First-principles data

HISS+SOC predicts that trigonal Li2HfF6 (P-31m) has a calculated smallest direct gap of 11.21 eV. PBEsol gives tetragonal LiBiOSe (P4/nmm) (remark: doubtful) a hole mass (harmonic mean over directions) of 0.714 m_e. r2SCAN gives monoclinic Ta2Nb7 (C2/m) (pressure: 2 GPa) a volume of 17.8 Å³/atom. GAM gives cubic Xe (Fm-3m) a mean electron effective mass of 0.45 m_e. HSE06 gives tetragonal RuAu7 (I4/mmm) a net magnetic moment of 0.00 μB/atom. SCAN predicts that monoclinic Ag3POSe3 (Cm) has a calculated smallest direct gap of 1.081 eV. HSE06 gives trigonal Ba2SrZr2HfO9 (P-3m1) a calculated smallest direct gap of 5.135 eV and a hole mass (harmonic mean over directions) of 1.201 m_e. AM05 gives trigonal AuCu2InSn4 (P-3m1) a density of states within about 0.2 eV of the Fermi level of 0.440 states/eV per atom. r2SCAN predicts that YGaO3 (Imma) has a bulk modulus of 190 GPa. OFR2 gives CsNa2Bi (Fm-3m) a hole mass (harmonic mean over directions) of 0.137 m_e. N12 predicts that Al5PBi2Sb2 (I-4m2) has a hole mass (harmonic mean over directions) of 0.093 m_e. r2SCAN predicts that tetragonal Sr2NiO3Br (P4/nmm) has a density of 5.158 g/cm³, a mean distance to the nearest neighbour of 2.251 Å, a lattice constant a of 3.834 Å, a lattice constant c of 15.85 Å and a mean distance from the Br site to its 18 nearest neighbours of 3.700 Å.